compound, case, theory, remark, energy relative to the polar form [meV per 8-atom cell]
"sheet of NbOI2-type TaOClBr, Cl side up and Br side down", "nonpolar reference, fully relaxed", r²SCAN+rVV10, not checked against measurements; it has no polar well, 0.0